Calculated properties

formula; system; functional; remark; quadrupole coupling C_Q of ¹¹⁵In [MHz]
In2O3 (amorphous); "In atom (bonded to 5 O; 3.94 Å from the defect) at an O vacancy holding one H (charge +1; as H on metal; the missing O was bonded to 3 In; nearest metals In at 2.2 Å, In at 2.2 Å, In at 2.3 Å, In at 3.8 Å and In at 3.8 Å)"; LAK on r2SCAN geometries; "such values missed their lab check, which had only other elements; a learned potential made the glass"; -211